Calculated properties

Formula, System, Functional, Remark, Result
amorphous Si2N2O, interstitial Ca, HSE06, this method failed its lab check in oxides; a learned potential made the glass; the carrier often lies away from the defect, "standard deviation of the thermodynamic transition level ε(+1/0) with respect to the VBM, over sites 0.43 eV"
amorphous Al3O3N, interstitial Ag, HSE06, this method failed its lab check in oxides; a learned potential made the glass; the carrier often lies away from the defect, "standard deviation of the thermodynamic transition level ε(+2/+1) with respect to the VBM, over sites 0.31 eV"
non-crystalline Si42.86N57.14, Ru_Si center, HSE06, this method failed its lab check in oxides; a learned potential made the glass; the carrier often lies away from the defect, "standard deviation of the thermodynamic transition level ε(+2/+1) with respect to the VBM, over sites 0.24 eV"
amorphous HfO2, Fe on Hf's site, HSE06, this method failed its lab check; a learned potential made the glass, "standard deviation of the thermodynamic transition level ε(0/-1) with respect to the VBM, over sites 0.21 eV; standard deviation of the thermodynamic transition level ε(-1/-2) with respect to the VBM, over sites 0.26 eV"
non-crystalline Te33.33O66.67, C_i center, HSE06, this method failed its lab check; a learned potential made the glass, "standard deviation of the thermodynamic transition level ε(+3/+2) with respect to the VBM, over sites 0.26 eV; standard deviation of the thermodynamic transition level ε(+4/+2) with respect to the VBM, over sites 0.15 eV"
non-crystalline La40O60, Ag_La center, HSE06, this method failed its lab check; a learned potential made the glass, "standard deviation of the thermodynamic transition level ε(-1/-2) with respect to the VBM, over sites 0.30 eV"
non-crystalline Zr18.18Al18.18O63.64, Cr_Al center, HSE06, this method failed its lab check; a learned potential made the glass; the carrier often lies away from the defect, "standard deviation of the thermodynamic transition level ε(+3/+2) with respect to the VBM, over sites 0.33 eV; standard deviation of the thermodynamic transition level ε(+3/+1) with respect to the VBM, over sites 0.14 eV"